DFT results

We ran transition-state theory on optB88-vdW//r2SCAN+rVV10 on the reaction Ru(tmm)(CO)3 → Ru(tmm)(CO)2* + CO (Ru(tmm)(CO)3 = tricarbonyl(trimethylenemethane)ruthenium) at a full inhibitor layer of tris(dimethylamino)(methyl)silane (bound by SiMe(NMe2)3 + H* → SiC5H15N2* + C2H7N; 1.4 per nm²) on OH-terminated amorphous SiO<sub>2</sub> (4.1 OH nm⁻²) (1.45 nm² cell, gas at 10 Pa) (remark: not checked against measurements; one patch of a glass that a learned potential made; the slab has a lower form; with estimated vibrations) and found that its log10 of net reaction events per site per second at 150 °C, disregarding competing reactions is -13.8, its log10 of net reaction events per site per second at 250 °C, disregarding competing reactions is -11.5 and its log10 of net reaction events per site per second at 350 °C, disregarding competing reactions is -9.9.